| Formula | Space group | Case | Functional | Remark | Result |
|---|---|---|---|---|---|
| monoclinic Ag$_2$SiSe$_3$ | No. 14 | -3.6% [010] uniaxial strain, lateral dimensions fixed | r²SCAN | - | calculated E$_{gap}$ 1.20 eV |
| rhombohedral Ag$_5$In | No. 155 | - | GGA-PBEsol | without LO-TO splitting | ω$_{max}$(Γ) 168 cm⁻¹ |